Computed values

We ran scalar-relativistic r2SCAN on the B–Na pair (neutral atoms, isolated) (lowest state identified, negative values mean the sodium end is negative) and found that its dipole moment (1.2 Å apart) is 5.72 D, its dipole moment (1.3 Å apart) is 5.68 D, its dipole moment (1.4 Å apart) is 5.64 D, its dipole moment (1.5 Å apart) is 5.61 D, its dipole moment (1.6 Å apart) is 5.63 D and its dipole moment (1.8 Å apart) is 5.89 D. We ran PBE0-D3(BJ) on gaseous Ga(triaz) (triaz: 1,3-diisopropyltriazenido) and found that its dipole moment is 0.35 D, its HOMO energy is -5.84 eV, its calculated HOMO-LUMO gap is 4.33 eV, its zero-point energy is 533.4 kJ/mol, its standard entropy at 298 K is 476 J/(mol K) and its harmonic wavenumber of the strongest infrared band is 1393 cm-1. We ran scalar-relativistic r2SCAN on an isolated pair of neutral He and Co atoms (lowest electronic state found, positive if the Co end is positive) and found that its dipole moment (0.6 Å apart) is 2.12 D, its dipole moment (0.7 Å apart) is 1.99 D, its dipole moment (0.8 Å apart) is 1.72 D, its dipole moment (0.9 Å apart) is 1.36 D, its dipole moment (1 Å apart) is 0.87 D and its dipole moment (1.1 Å apart) is 0.16 D. When the Br–Pt pair (neutral atoms, isolated) (lowest state identified, negative values mean the platinum end is negative) is calculated with scalar-relativistic r2SCAN, the dipole moment (0.8 Å apart) is -0.85 D, the dipole moment (0.9 Å apart) is -1.13 D, the dipole moment (1 Å apart) is -0.32 D, the dipole moment (1.1 Å apart) is -0.32 D, the dipole moment (1.2 Å apart) is 0.26 D and the dipole moment (1.3 Å apart) is 0.61 D. When gaseous [B(tBu)3]2 is calculated with PBE0-D3(BJ), the dipole moment is 0.00 D, the HOMO energy is -7.47 eV, the calculated HOMO-LUMO gap is 6.70 eV, the zero-point energy is 1951.8 kJ/mol, the standard entropy at 298 K is 859 J/(mol K) and the harmonic wavenumber of the strongest infrared band is 3036 cm-1. We ran ωB97M-V without VV10//ωB97X-D3(BJ) on gaseous TiClBr3 (name: tribromochlorotitanium) and found that its dipole moment is 0.14 D. When an isolated pair of neutral Mn and Ni atoms (lowest electronic state found, positive if the Ni end is positive) is calculated with scalar-relativistic r2SCAN, the dipole moment (0.6 Å apart) is -0.54 D, the dipole moment (0.7 Å apart) is -2.24 D, the dipole moment (0.8 Å apart) is -2.49 D, the dipole moment (0.9 Å apart) is -2.07 D, the dipole moment (1 Å apart) is -2.40 D and the dipole moment (1.1 Å apart) is 0.18 D. We ran ωB97X-D3(BJ) on gaseous Mo(OSiH2OSiH2OSiH2OSiH2Cl)Cl4 and found that its dipole moment is 2.40 D. We ran ωB97M-V without VV10//ωB97X-D3(BJ) on gaseous n-C4H10 (name: butane) and found that its dipole moment is 0.00 D and its mean static electronic polarizability is 8.03 Å³. When the Ag–Cs pair (neutral atoms, isolated) (lowest state identified, negative values mean the cesium end is negative) is calculated with scalar-relativistic r2SCAN, the dipole moment (2.4 Å apart) is 7.32 D and the dipole moment (2.6 Å apart) is 7.73 D. We ran PBE0-D3(BJ) on gaseous Al(CH3CH(CH2)CH3)2Cp and found that its dipole moment is 0.81 D, its HOMO energy is -5.97 eV, its calculated HOMO-LUMO gap is 5.65 eV, its zero-point energy is 856.6 kJ/mol and its standard entropy at 298 K is 560 J/(mol K). When gaseous GeH3CH3 is calculated with ωB97X-D3(BJ), the dipole moment is 0.73 D. When the He–Sc pair (neutral atoms, isolated) (lowest state identified, negative values mean the scandium end is negative) is calculated with scalar-relativistic r2SCAN, the dipole moment (0.6 Å apart) is 1.39 D, the dipole moment (0.7 Å apart) is 2.02 D, the dipole moment (0.8 Å apart) is 2.67 D, the dipole moment (0.9 Å apart) is 2.25 D, the dipole moment (1 Å apart) is 1.61 D and the dipole moment (1.1 Å apart) is 0.93 D. When gaseous W(C2HF6P)(CO)5 (C2HF6P has SMILES FC(F)(F)PC(F)(F)F) (from the crystal with space group P-1, 2 formula units per primitive cell) is calculated with rev-vdW-DF2, the dipole moment is 1.69 D, the lowest harmonic wavenumber is 4 cm-1, the mean W-C bond length is 2.045 Å and the mean W-P bond length is 2.440 Å. We ran ωB97X-D3(BJ) on gaseous Al(OSi(OSiH3)2(OCH(CH3)2))(CH3)2 and found that its dipole moment is 2.31 D. We ran scalar-relativistic r2SCAN on an isolated pair of neutral H and Ti atoms (lowest electronic state found, positive if the Ti end is positive) and found that its dipole moment (0.25 Å apart) is -0.07 D, its dipole moment (0.3 Å apart) is -0.07 D, its dipole moment (0.35 Å apart) is 0.01 D, its dipole moment (0.4 Å apart) is 0.16 D, its dipole moment (0.45 Å apart) is 0.35 D and its dipole moment (0.5 Å apart) is 0.57 D. When gaseous CH3CHFCH3 (name: 2-fluoropropane) is calculated with ωB97M-V without VV10//ωB97X-D3(BJ), the dipole moment is 1.99 D and the mean static electronic polarizability is 6.13 Å³. We ran PBE0-D3(BJ) on gaseous GeH3(OiPr) and found that its dipole moment is 1.10 D, its HOMO energy is -7.65 eV, its calculated HOMO-LUMO gap is 7.44 eV, its zero-point energy is 318.8 kJ/mol, its standard entropy at 298 K is 367 J/(mol K) and its harmonic wavenumber of the strongest infrared band is 2130 cm-1. When gaseous Al(CH2Ph)Cl2 (name: (benzyl)dichloroaluminium) is calculated with ωB97M-V without VV10//ωB97X-D3(BJ), the dipole moment is 2.01 D. When gaseous Ru(CH3C(O)CHC(CH2)O)(acac)(CO)2 (acac: acetylacetonate) is calculated with ωB97X-D3(BJ), the dipole moment is 3.26 D. When the Li–Re pair (neutral atoms, isolated) (lowest state identified, negative values mean the rhenium end is negative) is calculated with scalar-relativistic r2SCAN, the dipole moment (0.4 Å apart) is 1.03 D, the dipole moment (0.45 Å apart) is 1.20 D, the dipole moment (0.5 Å apart) is 1.43 D, the dipole moment (0.6 Å apart) is 1.79 D, the dipole moment (0.7 Å apart) is 1.89 D and the dipole moment (0.8 Å apart) is 1.86 D. When gaseous Se(OH)(OEt) (name: ethoxo(hydroxo)selenium) is calculated with ωB97M-V without VV10//ωB97X-D3(BJ), the dipole moment is 0.50 D. When gaseous SiCl2(OSiMe3) (name: dichloro(trimethylsiloxo)silicon) is calculated with ωB97M-V without VV10//ωB97X-D3(BJ), the dipole moment is 2.05 D. We ran ωB97M-V without VV10//ωB97X-D3(BJ) on gaseous CH2OMe (name: methoxymethyl radical) and found that its dipole moment is 1.37 D. We ran scalar-relativistic r2SCAN on the Be–Se pair (neutral atoms, isolated) (lowest state identified, negative values mean the selenium end is negative) and found that its dipole moment (1.4 Å apart) is -3.86 D, its dipole moment (1.5 Å apart) is -4.16 D and its dipole moment (1.6 Å apart) is -4.41 D. We ran ωB97X-D3(BJ) on gaseous C6H5NHSiH2OSiH2OSiH2OH and found that its dipole moment is 2.13 D. We ran ωB97M-V without VV10//ωB97X-D3(BJ) on gaseous Ta(SiH3)F4 (name: tetrafluoro(silyl)tantalum) and found that its dipole moment is 0.52 D. We ran scalar-relativistic r2SCAN on the Cu–Sb pair (neutral atoms, isolated) (lowest state identified, negative values mean the antimony end is negative) and found that its dipole moment (2.2 Å apart) is -1.91 D. We ran rev-vdW-DF2 on gaseous Nb(C2H6Se)Cl5 (C2H6Se has SMILES C[Se]C) (from the crystal with space group Cmc21, 2 formula units per primitive cell) and found that its dipole moment is 4.66 D, its lowest harmonic wavenumber is 35 cm-1, its mean Nb-Cl bond length is 2.329 Å and its mean Nb-Se bond length is 2.881 Å. When an isolated pair of neutral Zn and Pt atoms (lowest electronic state found, positive if the Pt end is positive) is calculated with scalar-relativistic r2SCAN, the dipole moment (1.4 Å apart) is -0.13 D, the dipole moment (1.5 Å apart) is -0.55 D, the dipole moment (1.6 Å apart) is -0.84 D, the dipole moment (1.8 Å apart) is -1.21 D, the dipole moment (2 Å apart) is -1.42 D and the dipole moment (2.2 Å apart) is -1.13 D. We ran PBE0-D3(BJ) on gaseous AuCl(C2H4) and found that its dipole moment is 5.71 D, its HOMO energy is -7.57 eV, its calculated HOMO-LUMO gap is 5.75 eV, its zero-point energy is 145.3 kJ/mol, its standard entropy at 298 K is 323 J/(mol K) and its harmonic wavenumber of the strongest infrared band is 365 cm-1. When an isolated pair of neutral Ca and Br atoms (lowest electronic state found, positive if the Br end is positive) is calculated with scalar-relativistic r2SCAN, the dipole moment (0.6 Å apart) is -1.37 D, the dipole moment (0.7 Å apart) is -2.10 D, the dipole moment (0.8 Å apart) is -1.74 D, the dipole moment (0.9 Å apart) is -1.43 D, the dipole moment (1 Å apart) is 0.11 D and the dipole moment (1.1 Å apart) is -0.26 D.